Simulation summary

nickeline (NiAs) (P63/mmc)
functional: PBEsol
lowest zone-center optical phonon frequency (negative if imaginary): 116.3 cm⁻¹

Ru4GeSi3 (R3), +3.6% biaxial strain in the (11-20) plane
functional: r2SCAN
lowest zone-center optical phonon frequency (negative if imaginary): 139.8 cm⁻¹

SnSi2Ge3 (I-4m2), +3% biaxial strain in the (001) plane, other dimensions held
functional: GFN1-xTB (tight binding)
lowest zone-center optical phonon frequency (negative if imaginary): 55.39 cm⁻¹

Ni5Zn2Al3 (P4/mmm, no. 123)
functional: PET-OMat-S (machine-learned potential)
lowest zone-center optical phonon frequency (negative if imaginary): 87.14 cm⁻¹

Al2SeS (P-6m2)
functional: PET-OMAD-S+D3(BJ) (machine-learned potential)
lowest zone-center optical phonon frequency (negative if imaginary): -89.18 cm⁻¹

hcp Li (P63/mmc, no. 194), +1.8% shear strain between [11-20] and [1-100]
functional: MEAM (force field)
lowest zone-center optical phonon frequency (negative if imaginary): 123.1 cm⁻¹

Sc3LuN (Pm-3m), on the lattice of Sc3InN
functional: PET-OMat-S (machine-learned potential)
lowest zone-center optical phonon frequency (negative if imaginary): 148.6 cm⁻¹

Cs2YAsSe (P-6m2, no. 187), +2.4% uniaxial strain along [11-20]
functional: PBEsol
lowest zone-center optical phonon frequency (negative if imaginary): -49.88 cm⁻¹

Fe2ZnB2 (Cmmm, no. 65)
functional: MACE-MPA-0 (machine-learned potential)
lowest zone-center optical phonon frequency (negative if imaginary): 138.8 cm⁻¹

CeRu4P12 (Im-3, no. 204), at 8 GPa
functional: MACE-MPA-0 (machine-learned potential)
lowest zone-center optical phonon frequency (negative if imaginary): 96.07 cm⁻¹

hexagonal close-packed Os, +1% uniaxial strain along [11-20]
functional: PET-OMat-S (machine-learned potential)
lowest zone-center optical phonon frequency (negative if imaginary): 158.7 cm⁻¹

Y2Sc3GaN6 (C2/m, no. 12)
functional: PET-OMAD-S+D3(BJ) (machine-learned potential)
lowest zone-center optical phonon frequency (negative if imaginary): -30.95 cm⁻¹

SiSn (Pmma, no. 51), -0.8% biaxial strain in the (001) plane
functional: PBEsol
remark: doubtful
lowest zone-center optical phonon frequency (negative if imaginary): 39.24 cm⁻¹

HfSeTe, isolated sheet, +2.4% biaxial strain in its plane
functional: PET-OMAD-S (machine-learned potential)
lowest zone-center optical phonon frequency (negative if imaginary): 86.43 cm⁻¹

ReTe2, sheet
functional: MACE-MPA-0 (machine-learned potential)
lowest zone-center optical phonon frequency (negative if imaginary): 90.83 cm⁻¹

tetragonal WSi2, -1% biaxial strain in the (100) plane
functional: revPBE
lowest zone-center optical phonon frequency (negative if imaginary): 256.3 cm⁻¹

Cr2Tl (I4/mmm, no. 139), +1.5% uniaxial strain along [001], other dimensions held
functional: LDA
lowest zone-center optical phonon frequency (negative if imaginary): 115.0 cm⁻¹

tetragonal ZrO2
functional: PET-OMat-S+D3(BJ) (machine-learned potential)
lowest zone-center optical phonon frequency (negative if imaginary): 110.1 cm⁻¹

h-BN, +3.38% shear strain between [1-100] and [11-20]
functional: GFN1-xTB (tight binding)
lowest zone-center optical phonon frequency (negative if imaginary): 17.95 cm⁻¹

CaLaFeTiO6 (F-43m)
functional: MACE-MPA-0 (machine-learned potential)
lowest zone-center optical phonon frequency (negative if imaginary): -212.3 cm⁻¹

Ti3Mn3Sn2 (P-6m2)
functional: SevenNet-l3i5 (machine-learned potential)
lowest zone-center optical phonon frequency (negative if imaginary): 68.69 cm⁻¹

VNi5Co4 (P4/mmm, no. 123)
functional: PET-OMat-S (machine-learned potential)
lowest zone-center optical phonon frequency (negative if imaginary): 86.94 cm⁻¹

TiW (Cmmm), +3% biaxial strain in the (010) plane, other dimensions held
functional: PET-OMAD-S (machine-learned potential)
lowest zone-center optical phonon frequency (negative if imaginary): 116.0 cm⁻¹

HfCo2 (Fd-3m), at 12 GPa
functional: PET-OMAD-S (machine-learned potential)
lowest zone-center optical phonon frequency (negative if imaginary): 123.5 cm⁻¹

CsHgSb (P63/mmc, no. 194)
functional: revPBE
lowest zone-center optical phonon frequency (negative if imaginary): 21.62 cm⁻¹

MnFeNi6 (P4/mmm, no. 123)
functional: SevenNet-l3i5 (machine-learned potential)
lowest zone-center optical phonon frequency (negative if imaginary): 126.6 cm⁻¹

HfSi5N8 (Pm, no. 6)
functional: PET-MAD-S 1.6 (machine-learned potential)
lowest zone-center optical phonon frequency (negative if imaginary): 63.42 cm⁻¹

WS3 (Pm-3m)
functional: LDA
remark: doubtful
lowest zone-center optical phonon frequency (negative if imaginary): 61.98 cm⁻¹

ScInY2O6 (R3, no. 146)
functional: SevenNet-l3i5+D3(BJ) (machine-learned potential)
lowest zone-center optical phonon frequency (negative if imaginary): 146.7 cm⁻¹

CsCl-type RuAl, +1.2% biaxial strain in the (001) plane
functional: PBE
lowest zone-center optical phonon frequency (negative if imaginary): 294.9 cm⁻¹

Y4Al4Ge3Si (Amm2)
functional: PET-MAD-S 1.6 (machine-learned potential)
lowest zone-center optical phonon frequency (negative if imaginary): 74.40 cm⁻¹

chalcopyrite LiInTe2 (I-42d, no. 122), +4.5% biaxial strain in the (001) plane
functional: PBEsol
lowest zone-center optical phonon frequency (negative if imaginary): 33.22 cm⁻¹